formula	case	theory	remark	result
amorphous SiO2 with 4.1 OH per 100 Å² of surface	reaction C8H11O2Si* + H2O → C8H12O3Si + H* at a full inhibitor layer of trimethoxy(phenyl)silane (bound by SiPh(OMe)3 + H* → SiC8H11O2* + CH4O; 2.1 per nm²), 1.45 nm² cell, gas at 10 Pa	transition-state theory on optB88-vdW//r2SCAN+rVV10	r2SCAN+rVV10 missed its lab check on layers' densities and losses; one patch of a glass that a learned potential made; the slab has a lower form	Arrhenius activation energy of desorption of the gaseous product (250 °C) 1.13 eV; log10 of the rate constant of desorption of the gaseous product in s⁻¹ (250 °C) 8.1
O-covered TiN(111) (1 ML O in the sites the next N layer would occupy), 1/3 of the O carrying H	bis(tert-butylimido)bis(dimethylamido)molybdenum adsorbed, 1.62 nm² cell	transition-state theory on optB88-vdW//r2SCAN+rVV10	not checked against measurements	Arrhenius activation energy of molecular desorption (250 °C) 1.49 eV; log10 of the rate constant of molecular desorption in s⁻¹ (150 °C) 2.6; log10 of the rate constant of molecular desorption in s⁻¹ (250 °C) 6.0; log10 of the rate constant of molecular desorption in s⁻¹ (350 °C) 8.3; log10 of the rate constant of molecular desorption in s⁻¹ (450 °C) 10.0